| crystal | space group | method | elastic shear modulus [GPa] | modulus of elasticity in tension [GPa] | Poisson coefficient | volumetric mass density [g/cm^3] | bulk modulus under hydrostatic loading [GPa] | universal anisotropy index A^U |
|---|---|---|---|---|---|---|---|---|
| orthorhombic AuY2N | Cmcm | DFT (r2SCAN) | 41.6 | 111 | 0.33 | 8.50 | 110 | 1.9 |
| tetragonal PtMn2Hf3 | P4/mmm | DFT (r2SCAN) | 83.3 | 217 | 0.30 | 14.2 | 184 | 0.32 |
| Hf4MoZn3 | P4/mmm | DFT (r2SCAN) | 59.3 | 154 | 0.30 | 11.6 | 129 | 0.56 |
| cubic Rh6Y2B | Fm-3m | DFT (r2SCAN) | 85.7 | 223 | 0.30 | 9.83 | 189 | 0.10 |
| hexagonal Ga2CaSb2 | P6_3/mmc | r²SCAN+rVV10 | 32.3 | 80.0 | 0.24 | 5.11 | 50.4 | 0.03 |
| monoclinic LaYO4 | Cm | DFT (r2SCAN) | 57.4 | 152 | 0.32 | 5.71 | 140 | 0.61 |
| monoclinic Sn4Cu2La3 | C2/m | DFT (r2SCAN) | 40.6 | 101 | 0.25 | 7.03 | 64.6 | 0.29 |
| monoclinic Zn3Pd2Sc2 | C2/m | DFT (r2SCAN) | 36.9 | 99.5 | 0.35 | 7.07 | 108 | 0.89 |
| tetragonal InCo3Sc4 | P4/mmm | DFT (r2SCAN) | 61.0 | 150 | 0.23 | 5.64 | 90.8 | 0.14 |
| monoclinic MnTeS2 | P2/m | r²SCAN+rVV10 | 15.9 | 39.5 | 0.24 | 4.39 | 20.0 | 5.9 |
| cubic Al12GaY4 | Im-3m | DFT (r2SCAN) | 26.7 | 71.4 | 0.34 | 3.76 | 73.6 | 1.7 |
| tetragonal ZnAuTa | P4/nmm | DFT (r2SCAN) | 45.6 | 125 | 0.37 | 15 | 158 | 0.74 |